| formula | space group | system | theory | remark | result |
|---|---|---|---|---|---|
| Mg₂CdY₃PtCu₂ | No. 38 | - | DFT-LDA | - | density of states within about 0.4 eV of the Fermi level 0.860 states/eV per atom |
| D019 WCo₃ | - | - | r²SCAN | - | net magnetic moment 0.43 μB per atom |
| PuRh3 | Pm-3m | (111) surface, 6.8 Å film | GGA-PBEsol | - | density of states within about 0.2 eV of the Fermi level 4.137 states/eV per atom |
| GaAlGe | No. 216 | - | r²SCAN | - | volume 19.8 Å³ per atom |
| Ag₅Al₇ | No. 6 | Pt_Ag (site 4 of 5), 1 of 10 replaced | HSEsol | - | density of states within about 0.4 eV of the Fermi level 0.268 states/eV per atom |
| φ-AgIn2 | I4/mcm | - | GGA-PBEsol | - | density of states within about 0.2 eV of the Fermi level 0.399 states/eV per atom |
| Ru2Co3Al5 | P4/mmm | (101) surface, 11.3 Å film | HSE | - | work function 3.94 eV |
| Mn₂Fe₇Co | No. 1 | - | MACE-MPA-0 (machine-learned potential) | doubtful | energy of mixing from MnFe4 and MnCo4 in the C2/m structure -8.411 meV/atom |
| Al₈C₃N₄ | No. 166 | B_C (6-fold site), 11.1% B doping | r²SCAN | - | density of states within about 0.4 eV of the Fermi level 0.072 states/eV per atom |
| Fe₂Co₄SiGe₃ | No. 25 | - | GGA-PBEsol | - | density of states within about 0.4 eV of the Fermi level 0.834 states/eV per atom; spin polarisation near the Fermi level -29.36 %; largest spin moment on one atom 2.202 μB; energy of mixing from FeCo2Ge2 and FeCo2Si2 in the Pmma structure 3.457 meV/atom |
| CsAg3Se2 | C2/m | (100) surface, 7.6 Å film | HSE | - | calculated band gap 1.19 eV |
| PdNi₂Sn₄ | No. 12 | - | PET-OMat-S (machine-learned potential) | - | shear modulus (Hill average) 38.41 GPa; Young's modulus (Hill average) 101.3 GPa; Poisson's ratio (Hill average) 0.319; longitudinal speed of sound in a polycrystal 4.100 km/s; transverse speed of sound in a polycrystal 2.113 km/s; elastic Debye temperature 262.8 K |
| GaAlSSe₂ | No. 9 | - | GGA-PBEsol | - | hole mass (harmonic mean over directions) 0.481 m_e; shear modulus (Hill average) 21.56 GPa; Young's modulus (Hill average) 53.02 GPa; Poisson's ratio (Hill average) 0.230; longitudinal speed of sound in a polycrystal 3.902 km/s; transverse speed of sound in a polycrystal 2.312 km/s |
| Y₂BiTe | No. 166 | Se_Te, 1 of 7 replaced | DFT-LDA | doubtful: it includes the strain energy of another functional's geometry | substitution energy -0.71 eV |
| CsLaTe₂ | No. 194 | neutral Teᵢ, pure-element reservoirs, 32-atom supercell | GGA-PBEsol | - | formation energy 1.03 eV |
| RhNiCuZn | No. 216 | (110) face, slab thickness = 8.2 Å | r²SCAN | - | density of states within about 0.2 eV of the Fermi level 0.838 states/eV per atom; spin polarisation near the Fermi level -58.23 %; largest spin moment on one atom 0.733 μB |
| GaBPSb | No. 156 | neutral V_Sb, 36 atoms/cell | GGA-PBEsol | doubtful: the moment doesn't fit the electron count, so bands are partly filled on this k-mesh | net spin moment of the cell 0.500 μB; largest spin moment on one atom 0.058 μB |
| V₃Ru₂ | No. 123 | (110) face, slab thickness = 4.2 Å | r²SCAN+rVV10 | - | density of states within about 0.2 eV of the Fermi level 1.189 states/eV per atom |
| La₂Pd₄P₃ | No. 119 | (100) face, slab thickness = 8.3 Å | BLYP | - | work function 3.65 eV |
| LaZn₂As₂ | No. 164 | (101̄1) face, slab thickness = 9.7 Å | HSE | - | density of states within about 0.2 eV of the Fermi level 0.335 states/eV per atom |
| Fe2RhPd | P4/mmm | Pt substituting for Pd, 1 in 8 | GGA-PBEsol | - | lattice constant a 2.700 Å; lattice constant c 7.074 Å; mean distance from the doped site to its 12 nearest neighbours 2.661 Å; change in volume per atom 0.060 % |
| MgCdSe₂ | No. 122 | - | GGA-PBEsol | - | hole mass (harmonic mean over directions) 0.344 m_e; shear modulus (Hill average) 15.05 GPa; Young's modulus (Hill average) 40.99 GPa; elastic constant C11 60.41 GPa; elastic constant C12 43.53 GPa; elastic constant C13 43.78 GPa |
| hexagonal Ti₅Si₃ | - | Sb_Si, 1 of 18 replaced | r²SCAN+SOC | doubtful: it includes the strain energy of another functional's geometry | substitution energy 0.89 eV |
| Mg3Hf2TiPd6 | Cmmm | - | HSE | - | volume 17.1 Å³ per atom |
| Hf₃Fe₂Cu | No. 123 | - | GGA-PBEsol | without LO-TO splitting | highest zone-center phonon frequency 237 cm⁻¹ |
| LiCN | Pnma | - | DD-r²SCANH | - | calculated band gap 10.41 eV |
| Pd₅AuCu₄ | No. 38 | - | GGA-PBEsol | - | density of states within about 0.4 eV of the Fermi level 0.891 states/eV per atom; shear modulus (Hill average) 52.98 GPa; Young's modulus (Hill average) 145.2 GPa; highest zone-centre vibration of the computed cell 236.4 cm⁻¹; Poisson's ratio (Hill average) 0.371; longitudinal speed of sound in a polycrystal 4.625 km/s |
| BaBiO3 | R3 | - | HSE | - | calculated widest gap near the Fermi level 2.933 eV; calculated gap between filled and empty levels 2.933 eV |
| SrCdAsI | R-3m | sheet, 1 layer | r²SCAN | - | calculated band gap 1.07 eV |
| MgCo₄Ga₃ | No. 166 | Ge_Ga (8-fold site), 1 of 12 replaced | r²SCAN | - | substitution energy 0.18 eV |
| CsAuSe₂S | No. 15 | (001) face, slab thickness = 10.6 Å | PET-OMat-S (machine-learned potential) | - | surface energy 0.05 J/m² |
| Ga₂Al₃P₅ | No. 5 | - | HSE | - | volume 20.4 Å³ per atom |